1. CaMg2Ga2 (I4/mmm): PBEsol (remark: without LO-TO splitting) highest phonon wavenumber at q = 0 (without LO–TO splitting) 269 1/cm
2. CuAg₂Mo₂ (I4mm), at a pressure of 4 GPa: EAM (force field) (remark: doubtful: it relaxed to a cell whose proportions differ from the given one's by over 8%; without LO-TO splitting) highest phonon wavenumber at q = 0 (without LO–TO splitting) 218 1/cm
3. Co2NiCdN (P4/mmm): PBEsol (remark: without LO-TO splitting) highest phonon wavenumber at q = 0 (without LO–TO splitting) 551 1/cm
4. ZnIr₂Mo (P4/mmm): PET-OMat-S (machine-learned potential) (remark: without LO-TO splitting) highest phonon wavenumber at q = 0 (without LO–TO splitting) 241 1/cm
5. MgHg3S2Te2 (Pm): SevenNet-l3i5 (machine-learned potential) (remark: without LO-TO splitting) highest phonon wavenumber at q = 0 (without LO–TO splitting) 306 1/cm
6. Cs2HgSe2 (I4/mmm): PBEsol (remark: without LO-TO splitting) highest phonon wavenumber at q = 0 (without LO–TO splitting) 259 1/cm
7. CuNaC₂ (P4/mmm), +2% biaxial (110) strain at constant perpendicular cell length: r2SCAN (remark: without LO-TO splitting) highest phonon wavenumber at q = 0 (without LO–TO splitting) 1943 1/cm
8. Ag₂RbFrTe₂ (P3̄m1), +1.12% [112̄0]/[11̄00] shear strain: PET-MAD-S 1.6 (machine-learned potential) (remark: without LO-TO splitting) highest phonon wavenumber at q = 0 (without LO–TO splitting) 126 1/cm
9. thallous fluoride (P4/nmm), at a pressure of 1 GPa: LDA (remark: without LO-TO splitting) highest phonon wavenumber at q = 0 (without LO–TO splitting) 242 1/cm
10. PbPt₂Ti₂Si (R3m): PBEsol (remark: without LO-TO splitting) highest phonon wavenumber at q = 0 (without LO–TO splitting) 324 1/cm
11. Ru₄ZrMg (F4̄3m), +3% biaxial (001) strain at constant perpendicular cell length: r2SCAN (remark: without LO-TO splitting) highest phonon wavenumber at q = 0 (without LO–TO splitting) 267 1/cm
12. Al₄Ni₃Fe (P4/mmm), +2.4% (100) biaxial strain: PBEsol (remark: without LO-TO splitting) highest phonon wavenumber at q = 0 (without LO–TO splitting) 345 1/cm